Simulation summary

* PtGe2 (space group Pnnm, no. 58), biaxial ε_∥ = +0.5%, (100) plane: DFT (PBE) distance from Pt to its farthest first-shell neighbor 2.572 Å, strain perpendicular to the (100) plane -0.512 %